Computed values

Formula, Space group, Case, Method, Remark, Surface energy [J/m2]
SrAg2InGa intermetallic, "Imm2, No. 44", "(010) face, 8.9 Å thick film", rMS-RPBEl, doubtful: it includes the strain energy of another functional's geometry, 0.70
(11-20)-oriented InB2P2As surface, "P3m1, No. 156", 3.5 Å thick film, DFT (r2SCAN), -, 0.37
BeAg2SnS4, I-4, "(100) surface, 14.1 Å film", hybrid DFT (HSE06), -, 0.71
Sr2Sc2O5 (strontium scandium oxide), "C2/m, No. 12", "(010) face, 6.2 Å thick film", DFT (r2SCAN), -, 1.04
AuZn4Ga, P4/mmm, "(110) surface, 4.8 Å film", PET-OMat-S (machine-learned potential), -, 0.39
NaBeP (sodium beryllium phosphide), "P4/nmm, No. 129", "(101) face, 13.0 Å thick film", sX-LDA, doubtful: it includes the strain energy of another functional's geometry, 0.89
(100)-oriented trirutile V2WO6 surface, -, 7.0 Å thick film, DFT (r2SCAN), "doubtful: the cells may be in different spin or electronic states, so their differences needn't come from the stated change", 1.18
SrPd2Al intermetallic, "Pmmn, No. 59", "(010) face, 13.7 Å thick film", vdW-DF, doubtful: it includes the strain energy of another functional's geometry, 1.03
Nb2Al3 intermetallic, "C2/m, No. 12", "(100) face, 10.4 Å thick film", DFT (r2SCAN), -, 1.87
HfNb2Sb (hafnium niobium antimonide), "Cmcm, No. 63", "(001) face, 7.1 Å thick film", DFT (r2SCAN), -, 1.92
Sr2Pt2Sn intermetallic, "C2/c, No. 15", "(010) face, 8.9 Å thick film", rev-vdW-DF2, doubtful: it includes the strain energy of another functional's geometry, 1.10
Sr2Ag intermetallic, "Pnma, No. 62", "(001) face, 11.1 Å thick film", DFT (r2SCAN), -, 0.48
SrO2 (strontium oxide), "Immm, No. 71", "(100) face, 18.9 Å thick film", DFT (r2SCAN), -, 0.89
(11-20)-oriented SnZr4PN2 surface, "P-6m2, No. 187", 8.3 Å thick film, DFT (r2SCAN), -, 1.71
ScAu intermetallic, "Pm-3m, No. 221", "(110) face, 19.0 Å thick film", PET-MAD-S 1.6 (machine-learned potential), -, 1.25
SrCaAuAg intermetallic, "F-43m, No. 216", "(110) face, 5.2 Å thick film", MACE-MPA-0 (machine-learned potential), -, 0.39
PbGe2F6, C2/m, "(010) surface, 13.9 Å film", r2SCAN+rVV10, -, 0.16
CaMg2Cu4 intermetallic, "I4/mcm, No. 140", "(101) face, 11.1 Å thick film", HISS, doubtful: it includes the strain energy of another functional's geometry, 1.00
CaZrIr2Al intermetallic, "I-4m2, No. 119", "(100) face, 6.3 Å thick film", vdW-DF3-opt1, doubtful: it includes the strain energy of another functional's geometry, 1.60
Hf4AuSnN2 (hafnium gold tin nitride), "P-6m2, No. 187", "(11-20) face, 4.8 Å thick film", DFT (r2SCAN), -, 1.73
PdZn3 intermetallic, "Pm-3m, No. 221", "(111) face, 8.8 Å thick film", WC, doubtful: it includes the strain energy of another functional's geometry, 1.11
(100)-oriented ordered InP0.5Sb0.5 surface, "C2, No. 5", 10.9 Å thick film, hybrid DFT (HSE06), -, 0.52
MnIr2Al4 intermetallic, "R-3m, No. 166", "(0001) face, 20.1 Å thick film", MACE-MPA-0 (machine-learned potential), -, 1.62
ZrMnRh2 intermetallic, "Fm-3m, No. 225", "(110) face, 4.4 Å thick film", DFT (PBEsol), -, 1.92
MgLaPd2 intermetallic, "R-3m, No. 166", "(11-20) face, 9.0 Å thick film", TM, doubtful: it includes the strain energy of another functional's geometry, 1.30
Co2Ni3 intermetallic, "R-3m, No. 166", "(0001) face, 10.0 Å thick film", r2SCAN+rVV10, doubtful: it includes the strain energy of another functional's geometry, 2.31
BaScAu intermetallic, "P4/nmm, No. 129", "(100) face, 9.6 Å thick film", r2SCAN+D3(BJ)-ATM, -, 0.85
TiRhAs (titanium rhodium arsenide), "F-43m, No. 216", "(110) face, 8.2 Å thick film", MS2, doubtful: it includes the strain energy of another functional's geometry, 1.92
NiCuAl4, P-3m1, "(10-10) surface, 4.9 Å film", DFT (r2SCAN), -, 1.21
ScTiP, P4/nmm, "(100) surface, 13.0 Å film", DFT (r2SCAN), -, 1.86
(001)-oriented MnP-type NiSi surface, -, 13.8 Å thick film, DFT (PBEsol), -, 2.14
K2PdNiH6, P-3m1, "(11-20) surface, 11.2 Å film", DFT (LDA), doubtful: it includes the strain energy of another functional's geometry, 0.36